DFT results

DFT-r2SCAN predicts that Ru4CuGa5 in P4/mmm, #123 has an elastic tensor component C33 of 306.1 GPa, an elastic tensor component C44 of 95.02 GPa, a VRH Poisson's ratio of 0.310, a longitudinal wave speed cL in a polycrystal of 5.584 km/s, a transverse sound velocity vt of the polycrystalline aggregate of 2.932 km/s and an elastic-constant Debye temperature TD of 410.6 K.